crystal  case  functional  remark  mean ICOHP per H–N bond, added H with 1 N neighbours [eV]  ⟨ICOBI⟩(H–N), added H, CN_N = 1
reconstructed, initially bare β-Si3N4(0001) surface with 1.3 HF/nm² adsorbed  1.50 nm² cell  r²SCAN+rVV10  from a provisional projection  -8.60  0.85